Compound & Space group & System & Theory & Remark & Result \\
\hline
SnInNi$_2$ & Pmm2, #25 & neutral missing tin atom (site 2 of 3), 24-atom cell, from the pure elements & optB86b-vdW & doubtful: it includes the strain energy of another functional's geometry & E$_{form}$ 2.7 eV \\
Al$_2$MnTi & P4/mmm, #123 & neutral carbon at an interstitial site, 32-atom cell & GGA-PBEsol & - & density of states within about 0.4 eV of the Fermi energy 0.714 states/eV per atom; spin polarisation near the Fermi level -17.79 %; total spin moment per cell 17.66 Bohr magnetons; largest on-site spin moment 2.195 Bohr magnetons \\
ScY$_2$N$_3$ & Cmc2$_1$, #36 & neutral hydrogen at an interstitial site, 36-atom cell & HSE & - & computed largest spacing between adjacent energy levels near the Fermi level 1.630 eV; computed HOMO-LUMO gap 0.000 eV \\
MgZrZn2 & - & (110) film, about 12 Å thick, with Li for the outermost Mg & HSE12s & - & electron work function 4.2 eV \\